crystal; symmetry; case; theory; theoretical electronic band gap [eV]; experiment
cubic intermetallic IrSn2; Fm-3m; (311) facet, 5.7 Å thick layer; HSE; 0.0; bulk IrSn2 (Fm-3m): band gap 0 eV (a metal, no gap)